an O vacancy holding two H in amorphous In-Ga-Zn oxide (In:Ga:Zn = 5:1:6), 7 sampled sites that can trap electrons, Fermi level at the conduction band minimum
functional: DD-PBE0
remark: a learned potential made the glass; not checked against measurements
share of sites whose stable charge is +2: 100 %

V_O-2H complex in a-InGaZnO with In:Ga:Zn = 4:2:3, 6 sampled sites that can trap electrons, Fermi level at the conduction band minimum
functional: r2SCAN meta-GGA
remark: a learned potential made the glass; not checked against measurements
share of sites whose stable charge is +2: 100 %

V_O filled by two H in amorphous InGaZnO4, 14 sampled sites that can trap electrons, Fermi level at the conduction band minimum
functional: HSE06 (relaxed in HSE06)
remark: a learned potential made the glass; not checked against measurements
share of sites whose stable charge is +2: 100 %

doubly H-occupied O vacancy in amorphous indium gallium oxide (In/Ga = 1/2), 8 sampled sites that can trap electrons, Fermi level at the conduction band minimum
functional: HSE06 hybrid DFT
remark: a learned potential made the glass; not checked against measurements
share of sites whose stable charge is +2: 88 %
share of sites whose stable charge is 0: 12 %